Simulation summary

r2SCAN meta-GGA run on Mn12Fe17 (I-43m) finished: bulk modulus = 115 GPa
r2SCAN meta-GGA run on Ag16Hg7PdGe8S32 (P1) finished: bulk modulus = 57 GPa
r2SCAN meta-GGA run on Sr7Au3 (P63mc) finished: bulk modulus = 23 GPa
r2SCAN meta-GGA run on trigonal Y2O2Se (yttrium oxyselenide) (P-3m1) finished: bulk modulus = 118 GPa
r2SCAN+rVV10 run on cubic CdSc2O4 (Fd-3m) finished: bulk modulus = 160 GPa
r2SCAN+rVV10 run on orthorhombic C4H2O3 (P2_12_12_1) finished: bulk modulus = 12 GPa
r2SCAN meta-GGA run on orthorhombic Y4Ni3Ir (Pmm2) finished: bulk modulus = 88 GPa
r2SCAN+rVV10 run on tetragonal Nd5Sb4Te (I4/m) finished: bulk modulus = 63 GPa